Calculated properties

We ran DFT (r2SCAN) on BaS2O7 (P-1) and found that its highest phonon frequency is 1352 cm-1 and its highest longitudinal phonon frequency at gamma is 1347 cm-1.
When lutetium orthothiophosphate (P2₁/c, No. 14) is calculated with r2SCAN+rVV10 and r2SCAN, the mean longitudinal polar phonon is 31 meV.
When Al₂PrSi₂ (P3̄m1, No. 164) is calculated with DFT (r2SCAN), the plasma energy is 4.5 eV, the root mean square Fermi speed is 0.70 ×10⁶ m/s, the states of both spins at Fermi level is 0.34 per eV per atom, the electron phonon coupling lambda is 0.30, the transport electron phonon coupling is 0.33 and the phonon energy below which half of the transport coupling lies is 19 meV.
When anhydrous thallium alum (P3̄m1, No. 164) is calculated with DFT (r2SCAN), the nearest neighbours (S–O) is 1.45 Å, the nearest neighbours (Al–O) is 1.87 Å and the nearest neighbours (Tl–O) is 3.03 Å.